| Compound | Symmetry | measured | Method | Remark | Result |
|---|---|---|---|---|---|
| SnGeSe2Te2 | P1 | - | GW (G0W0 from r2SCAN) | - | onset of strong absorption (10 per μm) 2.015 eV; reflectance at 589 nm 39.20 %; refractive index at 589 nm 4.236; extinction coefficient at 589 nm 0.674; refractive index at 193 nm 1.788; extinction coefficient at 193 nm 2.297 |
| CsNa2AgO2 | Fmmm | - | DD-RSH-CAM | - | onset of strong absorption (10 per μm) 5.186 eV; reflectance at 589 nm 8.948 %; refractive index at 589 nm 1.854; extinction coefficient at 589 nm 0.000; refractive index at 193 nm 2.413; extinction coefficient at 193 nm 0.716 |
| ordered Hf₀.₅Zr₀.₅SiC₂ | P3m1 | - | SCAN | - | onset of strong absorption (10 per μm) 1.256 eV; reflectance at 589 nm 27.76 %; refractive index at 589 nm 2.850; extinction coefficient at 589 nm 0.979; refractive index at 193 nm 2.687; extinction coefficient at 193 nm 2.118 |
| SbAsSSe₂ | Cm | - | HSE06+D3(BJ) | - | onset of strong absorption (10 per μm) 1.520 eV; reflectance at 589 nm 51.83 %; refractive index at 589 nm 5.336; extinction coefficient at 589 nm 2.040; refractive index at 193 nm 0.957; extinction coefficient at 193 nm 1.835 |
| ordered KAlSe₁.₅S₀.₅ | P1 | - | PBEsol | - | onset of strong absorption (10 per μm) 3.840 eV; reflectance at 589 nm 15.71 %; refractive index at 589 nm 2.313; extinction coefficient at 589 nm 0.000; refractive index at 193 nm 2.208; extinction coefficient at 193 nm 1.813 |
| BiGa₂AlN₄ | Ama2 | - | HSE06 | - | onset of strong absorption (10 per μm) 2.351 eV; reflectance at 589 nm 26.26 %; refractive index at 589 nm 3.098; extinction coefficient at 589 nm 0.108; refractive index at 193 nm 2.799; extinction coefficient at 193 nm 1.540 |
| RhPSe | P2₁3 | - | HSE06 | - | onset of strong absorption (10 per μm) 2.429 eV; reflectance at 589 nm 39.99 %; refractive index at 589 nm 4.441; extinction coefficient at 589 nm 0.010; refractive index at 193 nm 2.118; extinction coefficient at 193 nm 2.172 |
| AlIn₅Ga₆O₁₈ | P1 | - | PBEsol | - | onset of strong absorption (10 per μm) 3.335 eV; reflectance at 589 nm 11.62 %; refractive index at 589 nm 2.034; extinction coefficient at 589 nm 0.007; refractive index at 193 nm 1.859; extinction coefficient at 193 nm 0.552 |
| Bi₂OS₂ | Cmc2₁ | - | HSE06 | - | onset of strong absorption (10 per μm) 2.736 eV; reflectance at 589 nm 31.84 %; refractive index at 589 nm 3.590; extinction coefficient at 589 nm 0.000; refractive index at 193 nm 1.354; extinction coefficient at 193 nm 2.122 |
| Na₅CuAs₂ | C2/m | - | HSE06 | - | onset of strong absorption (10 per μm) 2.231 eV; reflectance at 589 nm 30.33 %; refractive index at 589 nm 3.433; extinction coefficient at 589 nm 0.243; refractive index at 193 nm 1.123; extinction coefficient at 193 nm 1.896 |
| pyrite-type tin dioxide | Pa-3 | SnO2 (tetragonal, P42/mnm): refractive index 1.996 (at 589 nm) | TPSS | - | onset of strong absorption (10 per μm) 3.402 eV; reflectance at 589 nm 15.91 %; refractive index at 589 nm 2.309; refractive index at 193 nm 2.489; extinction coefficient at 193 nm 1.268 |
| Lu2Sn2O7 | Fd-3m | - | r2SCAN | - | onset of strong absorption (10 per μm) 5.102 eV; reflectance at 589 nm 11.69 %; refractive index at 589 nm 2.039; extinction coefficient at 589 nm 0.000; refractive index at 193 nm 2.594; extinction coefficient at 193 nm 0.355 |
| wurtzite aluminum arsenide | - | AlAs (F-43m): refractive index 2.95 (at 850 nm) | SG4 | - | onset of strong absorption (10 per μm) 2.780 eV; reflectance at 589 nm 33.85 %; refractive index at 589 nm 3.781; extinction coefficient at 589 nm 0.070; refractive index at 193 nm 1.105; extinction coefficient at 193 nm 2.563 |
| CuC₄N₆ | P4₂/mnm | - | rev-vdW-DF2 | - | onset of strong absorption (10 per μm) 4.369 eV; reflectance at 589 nm 9.344 %; refractive index at 589 nm 1.874; extinction coefficient at 589 nm 0.092; refractive index at 193 nm 1.198; extinction coefficient at 193 nm 1.502 |
| RhPS | P213 | - | WC | - | onset of strong absorption (10 per μm) 1.849 eV; reflectance at 589 nm 53.67 %; refractive index at 589 nm 5.929; extinction coefficient at 589 nm 1.782; refractive index at 193 nm 1.742; extinction coefficient at 193 nm 2.076 |
| copper zinc silicon selenide | Fmm2 | - | PBEsol | - | onset of strong absorption (10 per μm) 1.684 eV; reflectance at 589 nm 30.55 %; refractive index at 589 nm 3.293; extinction coefficient at 589 nm 0.733; refractive index at 193 nm 2.131; extinction coefficient at 193 nm 2.222 |
| ordered Ag₂HgSi₀.₅Ge₀.₅S₄ | Pm | - | r2SCAN | - | onset of strong absorption (10 per μm) 2.351 eV; reflectance at 589 nm 24.83 %; refractive index at 589 nm 2.954; extinction coefficient at 589 nm 0.289; refractive index at 193 nm 2.159; extinction coefficient at 193 nm 1.479 |
| Ba₃SiS₄O | R3m | - | PBEsol | - | onset of strong absorption (10 per μm) 3.295 eV; reflectance at 589 nm 17.65 %; refractive index at 589 nm 2.449; extinction coefficient at 589 nm 0.000; refractive index at 193 nm 2.086; extinction coefficient at 193 nm 1.916 |
| CsKTeCl₄I₂ | I-4m2 | - | mBJ | - | onset of strong absorption (10 per μm) 2.478 eV; reflectance at 589 nm 17.66 %; refractive index at 589 nm 2.450; extinction coefficient at 589 nm 0.000; refractive index at 193 nm 0.863; extinction coefficient at 193 nm 0.024 |
| Cs₂H₂SSe | P-1 | - | HSE06 | - | onset of strong absorption (10 per μm) 4.642 eV; reflectance at 589 nm 7.371 %; refractive index at 589 nm 1.745; extinction coefficient at 589 nm 0.000; refractive index at 193 nm 1.907; extinction coefficient at 193 nm 0.443 |
| zinc-blende scandium nitride | - | ScN (Fm-3m): refractive index 2.46 | HLE17 | - | onset of strong absorption (10 per μm) 3.150 eV; reflectance at 589 nm 21.43 %; refractive index at 589 nm 2.724; extinction coefficient at 589 nm 0.000; refractive index at 193 nm 1.531; extinction coefficient at 193 nm 1.795 |
| ZrNH | P4/nmm | - | r2SCAN | - | onset of strong absorption (10 per μm) 2.634 eV; reflectance at 589 nm 28.09 %; refractive index at 589 nm 3.254; extinction coefficient at 589 nm 0.065; refractive index at 193 nm 2.219; extinction coefficient at 193 nm 1.836 |
| BaLaCuS3 | Cmcm | - | HSE06 | - | onset of strong absorption (10 per μm) 3.812 eV; reflectance at 589 nm 18.67 %; refractive index at 589 nm 2.522; extinction coefficient at 589 nm 0.000; refractive index at 193 nm 2.643; extinction coefficient at 193 nm 1.213 |
| Ca₃TeC₃ | P-6m2 | - | DD-RSH-CAM | - | onset of strong absorption (10 per μm) 2.978 eV; reflectance at 589 nm 19.63 %; refractive index at 589 nm 2.591; extinction coefficient at 589 nm 0.000; refractive index at 193 nm 2.223; extinction coefficient at 193 nm 1.414 |
| CaSnGeP₂ | R3m | - | HSE03 | - | onset of strong absorption (10 per μm) 1.025 eV; reflectance at 589 nm 44.44 %; extinction coefficient at 589 nm 1.699; refractive index at 193 nm 0.620; extinction coefficient at 193 nm 2.340 |
| Zr₂TiPd₃GeSi₂ | Imm2 | - | HSE06 | - | onset of strong absorption (10 per μm) 1.856 eV; reflectance at 589 nm 53.65 %; refractive index at 589 nm 5.862; extinction coefficient at 589 nm 1.871; refractive index at 193 nm 1.913; extinction coefficient at 193 nm 2.540 |
| ZrW2O8 | C2/m | - | rSCAN | - | onset of strong absorption (10 per μm) 3.837 eV; reflectance at 589 nm 12.85 %; refractive index at 589 nm 2.118; extinction coefficient at 589 nm 0.000; refractive index at 193 nm 1.944; extinction coefficient at 193 nm 0.895 |
| ordered Hf₀.₂₅Zr₀.₅Ti₀.₂₅SiO₄ | P-4m2 | - | PBEsol | - | onset of strong absorption (10 per μm) 3.245 eV; reflectance at 589 nm 14.86 %; refractive index at 589 nm 2.255; extinction coefficient at 589 nm 0.000; refractive index at 193 nm 2.397; extinction coefficient at 193 nm 0.704 |
| Rb₁₀CuAuO₄Te₂ | I4/mmm | - | RS-DDH | - | onset of strong absorption (10 per μm) 4.739 eV; reflectance at 589 nm 7.524 %; refractive index at 589 nm 1.756; extinction coefficient at 589 nm 0.000; refractive index at 193 nm 2.359; extinction coefficient at 193 nm 0.674 |
| YCuMoWO8 | P1 | - | BEEF-vdW | - | onset of strong absorption (10 per μm) 1.678 eV; reflectance at 589 nm 20.47 %; refractive index at 589 nm 2.293; extinction coefficient at 589 nm 0.830; refractive index at 193 nm 2.021; extinction coefficient at 193 nm 1.013 |
| TlLaIn₂Cl₆ | R3 | - | r2SCAN | doubtful: it relaxed to a cell whose proportions differ from the given one's by over 8% | onset of strong absorption (10 per μm) 3.775 eV; reflectance at 589 nm 12.05 %; refractive index at 589 nm 2.063; extinction coefficient at 589 nm 0.000; refractive index at 193 nm 1.993; extinction coefficient at 193 nm 1.537 |
| TlKS | Pnma | - | SCAN | - | onset of strong absorption (10 per μm) 2.621 eV; reflectance at 589 nm 23.60 %; refractive index at 589 nm 2.884; extinction coefficient at 589 nm 0.122; refractive index at 193 nm 0.848; extinction coefficient at 193 nm 1.218 |